Calculated properties

monoclinic Zn<sub>2</sub>Sb<sub>2</sub>O<sub>7</sub> [C2/c, #15]
functional: r2SCAN
harmonic average of the effective mass of holes over crystal directions: 2.866 m_e